Calculated properties

- MnP-type NiSi (110) twin boundary with Mg in place of Si, solute coverage 1.47 atoms/nm²: r2SCAN + Landauer transport (remark: this method missed its lab check on pure metals' clean boundaries; may not be converged) specific resistance added to the clean boundary's 0.11 fΩ m², specific resistance 1.28 fΩ m², mean electron reflection probability 43.7 %, Landauer conductance per area 0.3410 ×10¹⁵ S/m²
- interstitial C at the Σ5 (310)[001] symmetric tilt grain boundary in fluorite CoSi2, 1.12 solute atoms per nm²: PBEsol + Landauer transport (remark: the same calculation in r2SCAN missed its lab check on pure metals' clean boundaries; a lower structure may exist; may not be converged) specific resistance added to the clean boundary's 0.83 fΩ m², specific resistance 3.05 fΩ m², mean electron reflection probability 71.2 %, Landauer conductance per area 0.2331 ×10¹⁵ S/m²
- Si-doped Σ9 (221)[1-10] symmetric tilt grain boundary in fcc Ir, interstitial impurity, 4.51 impurity atoms per nm²: PBEsol + Landauer transport (remark: the same calculation in r2SCAN missed its lab check on pure metals' clean boundaries; may not be converged) specific resistance added to the clean boundary's 0.064 fΩ m², specific resistance 0.674 fΩ m², mean electron reflection probability 57.1 %, Landauer conductance per area 0.8462 ×10¹⁵ S/m²
- B at the Σ3(111)[1-10] coherent twin boundary in fcc Rh, interstitial impurity, 1.33 impurity atoms per nm²: r2SCAN + Landauer transport (remark: this method missed its lab check on pure metals' clean boundaries; the solute hardly binds there; the solute's site lies off the boundary plane; may not be converged) specific resistance added to the clean boundary's 0.0257 fΩ m², specific resistance 0.0994 fΩ m², mean electron reflection probability 18.0 %, Landauer conductance per area 1.814 ×10¹⁵ S/m²